1. trigonal Ge3C [P3m1], point defect V_Ge^0 (next to 3 C), 36-atom simulation cell, Ge-rich chemical potentials: PBE+D3 (remark: doubtful: it includes the strain energy of another functional's geometry) formation energy 1.01 eV
2. LaAlO3 [I4/mcm], neutral La vacancy, 40-atom cell, from the pure elements: DFT-PBE formation energy 11.92 eV
3. Ge3Si [P-6m2], neutral Ge vacancy (site 2 of 3), 32-atom cell, Ge-rich: DFT-PBEsol formation energy 2.13 eV
4. Ga2AlP2Sb, (11-20) slab, ~8 Å thick, indexed on the ordered crystal's axes: HSE06@PBE calculated band gap 1.47 eV